Calculated properties

crystal	space group	theory	TC [K]	MFA critical temperature Tc [K]	Weiss constant θ [K]	magnon bandwidth W [meV]
Ag₃PdBr₈	R3̄m	DFT (r2SCAN)	113	264	230	961
Sr₂GaTiO₆	Fm3̄m	DFT (r2SCAN)	127	179	179	916